First-principles data

According to r²SCAN, Na2ScSbS4 (P2/m) has a bulk modulus of 52 GPa.